Simulation summary

According to HSE06-D3//r2SCAN+rVV10, HF adsorbed on β-Si3N4(0001) with 6.0 Cl and 6.0 NH per nm² (coverage 0.67 per nm², intact) (remark: not checked against measurements; at best metastable, as a reacted form is lower in r2SCAN+rVV10) has an E_slab+ads − E_slab − E_ads,free of -0.17 eV.
At the r2SCAN level, an excess Ag atom in non-crystalline Ta₃₆Si₁₄N₅₀ (starting positions at the largest voids, after relaxation, mean over sites) (remark: this method missed its lab check; a learned potential made the glass; other atoms move most in some hops; some hops don't start from their lowest state; the glass settled further at some sites; single hops understate the barrier to diffusion) shows a minimum migration energy for one hop of 1.65 eV and an E_sol at the saddle point of the easiest hop, referenced to bulk Ag of 3.23 eV.
At the HSE06 level, interstitial Cl in non-crystalline In-Zn oxide of metal ratio In:Zn = 1:5 (at a site where it rests at charge -1 as a chloride ion, with Cl bonded to Zn at 2.55 Å, In at 2.55 Å, Zn at 2.77 Å, Zn at 2.81 Å, Fermi level at the conduction band minimum, against ½Cl2) (remark: a learned potential made the glass; not checked against measurements; one site in one model; includes a lasting rearrangement of the glass) shows a defect formation energy, q = -1 of -0.86 eV.
According to r2SCAN+rVV10, the etch step (*Ge)(*Si)SiF2 + HF(g) → (*Ge)SiF3 + *SiH (HF breaking the Si-Si back bond; once the site has reacted with 1 F2; Ge in place of one of the site's Si neighbours) on Si(100)-2×1 with the dangling bond of every dimer atom saturated by one F (computational cell spanning 1.18 nm² in the surface plane) (remark: its k-points omit Γ, so the gap may be too wide) has a slab HOMO energy vs. vacuum before the reaction step of -6.73 eV and an energy of the lowest unoccupied state of the initial slab, referenced to vacuum of -5.28 eV.
According to HSE06, fluorine in an interstitial position (Fᵢ) in HfO₂ (space group Pca2₁) has a nearest-neighbour distance d_NN of F (neighbour: Hf), charge +1 of 2.05 Å and a nearest-neighbour distance d_NN of F (neighbour: Hf), charge -1 of 2.16 Å.
According to rev-vdW-DF2, MoO₂Cl₂(ads) on Mo(111) (remark: this method missed its lab check; some starts fell apart, so it may be short-lived) has a chemisorption or physisorption energy (negative if bound) of -6.17 eV and an E_form using solid Mo and HCl, H₂O and H₂ gases as references of -6.67 eV.
At the LDA level, wurtzite-type AlN with magnesium substituted on 16.7% and tantalum on 8.33% of the cation sites ((0001) thin film, in-plane biaxial strain 0%, one Al₃₆Mg₈Ta₄N₄₈ quasirandom supercell, homogeneous ferroelectric switching along the path through the planar h-BN-like configuration) (remark: the same calculation in r2SCAN+rVV10 missed its lab check; real films switch at far lower fields) shows an E_c (intrinsic, max. path slope, forward) of 27.6 MV/cm and an intrinsic coercive field from the maximum slope of the switching path, backward of 25.9 MV/cm.
According to optB88-vdW//r2SCAN+rVV10, the reaction [CH3O3S]* + MoCl5 → Cl* + [CH3O3S]MoCl4 at a full inhibitor layer of methanesulfonic acid (bound by MeSO3H + OH* → CH3SO3* + H2O; 3.4 per nm²), less one molecule per cell, on non-crystalline SiO₂ with 4.1 surface OH groups per square nanometer (cell footprint 1.45 nm²) (remark: not checked against measurements; a higher saddle may lie on the way; from a constrained structure, not a true saddle; one patch of a glass that a learned potential made; the slab has a lower form) has an E_TS relative to the separated reactants of 0.24 eV and an activation barrier from the adsorbed state of 1.28 eV.